Calculated properties

At the DFT-HSE06 level, MoTaSr2O6 (I4/m, #87) shows a net spin moment of 0.00 μB per atom.